Computed values

(101) face of alpha-cristobalite SiO2 carrying 4.9 hydroxyls per square nanometre as single silanols, O atom (in C7H12HfNO2; bonded to H, O and Hf; donating an H bond to O) of the adsorbed product of the step O-Hf(C5H5)(NMe2)2* + H2O2 → O-Hf(C5H5)(NMe2)(OOH)* + HNMe2 (earlier: HfCp(NMe2)3 binds at O-H and loses NMe2 as HNMe2), surface concentration Γ = 0.61 nm⁻²
functional: r²SCAN ΔSCF on r²SCAN+rVV10 geometries
remark: not checked against measurements; the product may have lower forms; less sure, as electrons probably drifted into a level that the hole pulls down
O 1s BE shift (ref. O bound to H and O in H2O2 gas): -2.01 eV
final-state (screening) part of the O 1s shift (relative to O bonded to H and O in gaseous H2O2): -2.45 eV

β-Ga2O3, C interstitial, charge 0, on the O site with 3 Ga at 1.84 to 1.94 Å, atom: O with 1 C at 1.26 Å and 1 Ga at 1.92 Å, 1.3 Å from the defect
functional: PBEsol ΔSCF on r²SCAN geometries
remark: such values missed their lab check
O 1s binding energy shift with respect to the corresponding site in the pristine bulk: 1.55 eV
ΔEB(O 1s) relative to the perfect-crystal O site average: 1.33 eV

a-InGaZnO (In:Ga:Zn = 1:2:1), O atom (neighbours Ga at 1.86 Å (which has 3 O), Ga at 1.89 Å (5 O), Zn at 1.93 Å (4 O); 2.48 Å from the defect) at an O vacancy (charge 0; the missing O was bonded to 2 Ga and 1 Zn; nearest metals Ga at 1.5 Å, Ga at 1.6 Å, Zn at 2.1 Å, Zn at 3.4 Å and Ga at 3.5 Å)
functional: r²SCAN ΔSCF
remark: not checked against measurements; a learned potential made the glass
O 1s BE shift vs. mean O BE of the defect-free film: -0.10 eV

HfO2/SiO2 on Si(001) (model 2), O atom (bonded to 2 Si at 1.63 Å with an angle of 151°; 0.2 Å into the Si from the Si/SiO2 interface at the channel's lower face) in a stack
functional: HSE06 ΔSCF
remark: atoms' shifts narrowly missed their lab check; one small model of the interface; includes this model's interface dipole
shift in oxygen 1s binding energy from the average for atoms inside the amorphous SiO2 layer atop the channel: -1.44 eV

Al2O3-covered, cation-terminated In0.5Ga0.5As(001), O atom (bonded to 3 Al at 1.79 to 1.81 Å; 2.5 Å from the defect's centre; 2.6 Å into the amorphous Al2O3 from the interface) at an O vacancy (charge +2; 3.3 Å into the amorphous Al2O3 from the interface) in a stack
functional: r²SCAN ΔSCF on HSE06 geometries
remark: atoms' shifts narrowly missed their lab check; one small model of the interface; the alloy is an ordered stand-in
EB(O 1s, with defect) − EB(O 1s, same atom without defect): 0.93 eV

Ru(0001) fully covered with fcc-site H, O atom (bonded to O, and to 2 Ru of the surface) of intact adsorbed O2, surface concentration Γ = 0.99 nm⁻²
functional: PBEsol ΔSCF on r²SCAN+rVV10 geometries
remark: not checked against measurements; at best metastable, as a reacted form is lower; a bond of the surface opens
ΔEB(O 1s) relative to O bound to 2 H in H2O(g), with the adsorbate-free work function φ added to the Fermi-referenced EB: -3.24 eV

bilayer of a-ZrO2 on top of a-Al2O3, O atom (bonded to 3 Al at 1.78 to 1.84 Å; 3.4 Å from the defect's centre; 4.6 Å into the amorphous Al2O3 from the interface) at an O vacancy (charge +2; 5.2 Å into the amorphous Al2O3 from the interface) in a stack
functional: PBEsol ΔSCF on HSE06 geometries
remark: atoms' shifts narrowly missed their lab check; one small model of the interface; includes a wider rearrangement of the stack; includes this model's interface dipole
O 1s CLS vs. mean BE inside defect-free a-ZrO2: 1.98 eV
initial-state contribution to the O 1s core-level shift relative to the mean line position inside defect-free amorphous ZrO2: 0.76 eV
final-state term in ΔEB(O 1s), taking the interior mean of the defect-free amorphous ZrO2 as zero: 1.22 eV

bare (100)-oriented germanium surface with asymmetric dimers in a primitive (2×2) pattern, O atom (bonded to C, and to Ge of the surface; accepting an H bond from O) of intact adsorbed acetylacetone (enol), surface concentration Γ = 0.78 nm⁻²
functional: HSE06 ΔSCF on r²SCAN+rVV10 geometries
remark: not checked against measurements
O 1s binding energy shift relative to O bonded to C in gas-phase acetylacetone: -1.29 eV

amorphous Al2O3 on amorphous InGaZn4O7, O atom (bonded to 1 Al at 1.88 Å, 1 Ga at 1.90 Å and 2 Zn at 2.01 to 2.06 Å; 0.2 Å into the amorphous Al2O3 from the interface) in a stack
functional: PBEsol ΔSCF on HSE06 geometries
remark: atoms' shifts narrowly missed their lab check; one small model of the interface; includes this model's interface dipole
ΔBE(O 1s) vs. the amorphous InGaZn4O7 interior mean: 0.89 eV
O 1s binding-energy shift in the initial-state approximation, referenced to the mean line inside the amorphous InGaZn4O7 layer: 0.30 eV
total minus initial-state O 1s core-level shift (both relative to the mean line inside the amorphous InGaZn4O7): 0.59 eV

a-InGaZnO4 obtained at a quenching rate of 270 K ps⁻¹, O atom (neighbours Zn at 1.91 Å (which has 3 O), In at 2.00 Å (4 O), In at 2.13 Å (5 O); 2.77 Å from the defect) at an O vacancy holding one H (charge +1; as H on metal; the missing O was bonded to 1 In, 1 Ga and 2 Zn; nearest metals Ga at 1.9 Å, Zn at 2.4 Å, Zn at 2.5 Å, In at 2.8 Å and Ga at 3.3 Å)
functional: HSE06 ΔSCF on r²SCAN geometries
remark: not checked against measurements; a learned potential made the glass; without the cell's charged background, about 0.2 eV higher per unit of positive charge
O 1s BE shift vs. mean O BE of the defect-free film: -0.01 eV

SiO2 on Si(110), O atom (bonded to 2 Si at 1.63 to 1.67 Å with an angle of 127°; 3.3 Å from the defect's centre; 0.9 Å into the amorphous SiO2 from the interface) at a Si dangling bond (backed by three Si, a centre of the Pb family) (charge 0; spin moment 1 μB; 0.9 Å into the Si from the interface) in a stack
functional: r²SCAN ΔSCF on HSE06 geometries
remark: atoms' shifts narrowly missed their lab check; one small model of the interface; the mean of any spin-split line
EB(O 1s, with defect) − EB(O 1s, same atom without defect): -0.01 eV

α-Al2O3 (R-3c), Mg on Al's site next to interstitial H, charge 0, atom: O with 3 Al at 1.81 to 1.93 Å and 1 Mg at 1.87 Å, 1.9 Å from the defect
functional: r²SCAN ΔSCF
remark: such values missed their lab check
binding-energy shift of the O 1s photoemission peak from its position in the defect-free material: -0.43 eV
initial-state contribution to the O 1s core-level shift relative to the perfect crystal: -0.61 eV
screening contribution to the O 1s binding-energy shift with respect to the pristine crystal: 0.18 eV

H-terminated Si(100)-(2×1) (one H per dimer atom), O atom (in ClOS; bonded to S, and to Si of the surface) of reacted SOCl2 (split into ClOS (on Si) and Cl (on Si)), surface concentration Γ = 0.85 nm⁻²
functional: PBEsol ΔSCF on r²SCAN+rVV10 geometries
remark: not checked against measurements; other products may be lower
ΔBE(O 1s) vs. O bonded to S in SOCl2(g): -2.21 eV

hydroxyl-covered monoclinic ZrO2(-111) with a bridging OH density of 4.5 × 10¹⁴ cm⁻², O atom (in C6H18N3O3Zr; bonded to H and O; accepting an H bond from O, donating an H bond to O) of the adsorbed product of the step O-Zr(NMe2)3* + O3 → O-Zr(NMe2)2(NMeCH2-OOOH)* (earlier: Zr(NMe2)4 binds at O-H and loses NMe2 as HNMe2), surface concentration Γ = 0.75 nm⁻²
functional: HSE06 ΔSCF on r²SCAN+rVV10 geometries
remark: not checked against measurements; the product may have lower forms; less sure, as electrons probably drifted into a level that the hole pulls down
O 1s core-level shift (CLS) from O bonded to O in the free O3 molecule: -2.79 eV

a-InGaZnO (In:Ga:Zn = 10:1:1), O atom (neighbours In at 2.17 Å (which has 6 O), In at 2.23 Å (5 O), In at 2.23 Å (5 O), In at 2.27 Å (6 O)), defect-free, melt-quenched sample 4
functional: r²SCAN ΔSCF
remark: not checked against measurements; a learned potential made the glass
O 1s BE shift vs. mean O BE of the defect-free film: -0.46 eV

amorphous Al2O3 on amorphous InGa3Zn2O8, O atom (bonded to 1 H at 0.98 Å, 1 Al at 1.84 Å and 1 Ga at 1.88 Å; bonded to the added H; 0.2 Å into the amorphous InGa3Zn2O8 from the interface) at an O vacancy with added 2 H (charge +4; 0.7 Å into the amorphous InGa3Zn2O8 from the interface) in a stack
functional: r²SCAN ΔSCF on HSE06 geometries
remark: atoms' shifts narrowly missed their lab check; one small model of the interface; includes a wider rearrangement of the stack; the passivant doesn't stay bonded at the defect
EB(O 1s, with defect) − EB(O 1s, same atom without defect): 2.69 eV